Computed values

| Formula | Symmetry | System | Method | Remark | Result |
|---|---|---|---|---|---|
| Sn3Si6C | Imm2 | under biaxial strain of +3% in the (001) plane, other dimensions fixed | DFT (PBEsol) | - | mean nearest-neighbour (NN) spacing 2.385 Å; d_min(C–first shell) 2.173 Å; distance from carbon to the furthest atom in its first coordination sphere 2.343 Å |
| RhPt | I41/amd | - | DFT (r2SCAN) | - | unit-cell parameter a 3.867 Å; cell parameter along the c axis 7.756 Å; D_calc 17.06 g/cc; mean nearest-neighbour (NN) spacing 2.735 Å |
| HfLi | P4/nmm | - | optPBE-vdW | - | D(E) averaged from about 0.2 eV below to about 0.2 eV above EF 0.579 states/eV per atom |
| RbSnSb | R3m | - | DFT (PBEsol) | without LO-TO splitting | ω_max(Γ) 173 1/cm |
| InGaSb | P63/mmc | - | rSCAN | doubtful: the cell and its end members may not have kept one structure | ΔH_mix relative to In2Sb (P63/mmc) and Ga2Sb (P63/mmc) 8.142 meV per atom |
| BaMn2SbAs | I4mm | - | DFT (r2SCAN) | not the ground state; doubtful: it relaxed to a cell whose proportions differ from the given one's by over 8% | magnetic moment 1.85 μB per atom |
| Fr2Na3Br2Cl3 | Cm | - | DFT (r2SCAN) | - | average high-frequency dielectric constant 2.542; orientationally averaged refractive index in the long-wavelength limit 1.595 |
| MgYCuZn | F-43m | - | hybrid DFT (HSE06) | - | E_f -0.29 eV atom⁻¹ |
| Zr2Cd | I4/mmm | - | HSEsol | - | cell volume per atom 21.8 Å^3/atom |
| CdCo3O4 | P-4m2 | - | DFT (PBEsol) | not the ground state | cell volume per atom 11.9 Å^3/atom |
| AlBAsSb | Pmm2 | +1% (001) biaxial strain | DFT (PBEsol) | - | lowest q = 0 optical phonon frequency ν_opt (minus sign if imaginary) 69.33 1/cm; Tr(κL)/3 at 300 K 40.77 W/m-K; average lattice thermal conductivity of the isotopically pure crystal at 300 K 41.97 W/m-K |
| ilmenite-type ZnGeO3 | R-3 | under biaxial strain of +2.4% in the (0001) plane, other dimensions fixed | DFT (r2SCAN) | - | lowest q = 0 optical phonon frequency ν_opt (minus sign if imaginary) 115.8 1/cm; average high-frequency dielectric constant 4.157; orientationally averaged refractive index in the long-wavelength limit 2.039; extraordinary minus ordinary refractive index -0.067 |
| Ge5S2Se2Te | R3m | - | DFT (PBEsol) | doubtful | c-axis phonon thermal conductivity κph at T = 300 K 0.974 W/m-K |
| InGa2BSb3P | Cm | -1% (010) biaxial strain | r²SCAN+D3(BJ)-ATM | - | E_strain 2.027 meV per atom; average in-plane stress (tensile positive) -1.306 GPa |
| LiAgZn2 | Fm-3m | - | DFT (PBEsol) | - | D(E) averaged from about 0.2 eV below to about 0.2 eV above EF 0.255 states/eV per atom; avg. Fermi velocity vF 12.53 10⁵ m/s; orientationally averaged unscreened plasma frequency 8.622 eV; orientation-averaged ρλ product 8.488 10⁻¹⁶ Ω m² |
| ordered In0.5Ga0.5BN2 | I-42m | under 1.5 GPa | DFT (PBEsol) | - | theoretical Eg (direct) 1.982 eV |
| LiCu2AsS4 | I-42m | - | DFT (PBEsol) | - | θD from elastic constants 326.1 K |
| ordered Sc0.5In0.5N | I41/amd | +0.75% (001) biaxial strain | PBEsol on HSE06 bands+SOC | - | directionally averaged electron mobility at 300 K 748.0 cm2/V·s; mean μe in the strained plane at 300 K 577.2 cm2/V·s; 300 K electron mobility, perpendicular to the plane of strain 1090 cm2/V·s |
| Ca2PdAl3 | R-3m | - | DFT-LDA | - | cell volume per atom 19.0 Å^3/atom |
| MgSnTe2 | R-3m | - | BEEF-vdW | - | D(E) averaged from about 0.2 eV below to about 0.2 eV above EF 0.016 states/eV per atom |
| Hf3RuCd2 | P4/mmm | - | DFT (PBEsol) | - | compression modulus 129 GPa |
| AlB2-type CrB2 | - | - | hybrid DFT (HSE06) | without LO-TO splitting | ω_max(Γ) 920 1/cm |
| TaPtSe3Te | Cm | under biaxial strain of -3.6% in the (100) plane, other dimensions fixed | vdW-DF-cx | doubtful: the average over energy may be far from the value at the Fermi level itself, and can even change the other way | D(E) averaged from about 0.2 eV below to about 0.2 eV above EF 0.551 states/eV per atom |
| Ti3Ru3GeSi2 | P-62m | - | DFT (PBEsol) | - | compression modulus 211 GPa |